According to r²SCAN, Co2BaGeP (space group I4mm, tetragonal) has a density of 6.412 g/cm³, a mean distance to the nearest neighbour of 2.433 Å, a lattice constant a of 3.784 Å, a lattice constant c of 12.98 Å and a mean distance from the Ba site to its 12 nearest neighbours of 3.437 Å. When Al2CO (wurtzite, P63mc) is measured, the density is 3.09 g/cm³ (X-ray density). At the r²SCAN level, aluminum monoxycarbide (space group I-42d, tetragonal) shows a density of 3.046 g/cm³, a mean distance to the nearest neighbour of 1.923 Å, a lattice constant a of 4.413 Å, a lattice constant c of 9.179 Å and a mean distance from the O site to its 4 nearest neighbours of 1.964 Å. At the r²SCAN level, NbSnPb2O6 (space group R3m, rhombohedral) shows a density of 8.499 g/cm³, a mean distance to the nearest neighbour of 2.084 Å, a lattice constant a of 5.870 Å, a lattice constant c of 14.18 Å and a mean distance from the Sn site to its 6 nearest neighbours of 2.135 Å. According to GGA-PBEsol, P2SSe2 (space group Immm, orthorhombic) has a density of 4.474 g/cm³, a mean distance to the nearest neighbour of 2.461 Å, a lattice constant a of 3.470 Å, a lattice constant b of 5.179 Å, a lattice constant c of 10.41 Å and a mean distance from the P site to its 6 nearest neighbours of 2.506 Å. At the r²SCAN level, VNa3S2Se2 (space group Cmm2, orthorhombic) shows a density of 1.714 g/cm³, a mean distance to the nearest neighbour of 2.423 Å, a lattice constant a of 9.493 Å, a lattice constant b of 10.08 Å, a lattice constant c of 6.926 Å and a mean distance from Na to its 4 nearest neighbours of 2.838 Å. At the r2SCAN+rVV10 level, MoTeS4 (space group P2/m, monoclinic) shows a density of 4.299 g/cm³, a mean distance to the nearest neighbour of 2.487 Å, a mean distance from Te to its 6 nearest neighbours of 2.604 Å and a mean distance from Mo to its 6 nearest neighbours of 2.475 Å. According to HSE06, Ga2PSb (space group Cm) has a density of 4.982 g/cm³, a mean distance to the nearest neighbour of 2.441 Å, a lattice constant a of 15.26 Å, a lattice constant b of 4.086 Å, a lattice constant c of 9.739 Å and a β of the conventional cell of 105.8 °. According to r²SCAN, Pb3Ge2Sn (space group P3m1, trigonal) has a density of 7.197 g/cm³, a mean distance to the nearest neighbour of 2.746 Å, a lattice constant a of 4.340 Å, a lattice constant c of 25.05 Å and a mean distance from the Pb site to its 4 nearest neighbours of 3.009 Å.